First-principles data

When the band of the Si-O stretch of OH bonded to Si (one mode per cell) at the reacting site after the step O-H* + Ru(EtCp)(dmpd) → O-Ru(EtCp)* + Hdmpd (dmpd = 2,4-dimethylpentadienyl) on α-cristobalite SiO2(101) with 4.9 single silanols per nm² (1.6 nm² cell) is calculated with rev-vdW-DF2 (remark: not checked against measurements; the product may have lower forms), the integrated IR absorption intensity per cell, polarised along the surface normal is 45 km/mol.